Calculated properties

r2SCAN predicts that tellurium-doped InAs (F-43m) with a dopant concentration of 5.6×10²⁰ atoms/cm³ (3.12% of the arsenic replaced) (r2SCAN+rVV10-optimized lattice of the undoped material, ordered uncharged dopants) (remark: not checked against measurements) has a spin–orbit coupling (SOC) contribution to the Fermi level position above the conduction band bottom for rigid-band filling of the pure host to the same electron density of -0.003 eV.
r2SCAN gives germanium-doped GaAs (F-43m) with a dopant concentration of 3.4×10²⁰ atoms/cm³ (1.56% of the gallium replaced) (regularly spaced neutral dopants, constrained to the pristine r2SCAN cell) (remark: not checked against measurements) a spin–orbit coupling (SOC) contribution to the Fermi level position above the conduction band bottom for rigid-band filling of the pure host to the same electron density of -0.001 eV.
r2SCAN gives ZnO:Si (P63mc, [Si] = 1.2×10²¹ cm⁻³, 2.78% of Zn sites) (regularly spaced neutral dopants, constrained to the pristine r2SCAN cell) (remark: not checked against measurements) a spin–orbit coupling (SOC) contribution to the Fermi level position above the conduction band bottom for rigid-band filling of the pure host to the same electron density of 0.000 eV.
r2SCAN predicts that silicon-doped InAs (F-43m) with a dopant concentration of 6.6×10²⁰ atoms/cm³ (3.7% of the indium replaced) (r2SCAN+rVV10-optimized lattice of the undoped material, ordered uncharged dopants) (remark: not checked against measurements) has a spin–orbit coupling (SOC) contribution to the Fermi level position above the conduction band bottom for rigid-band filling of the pure host to the same electron density of -0.002 eV.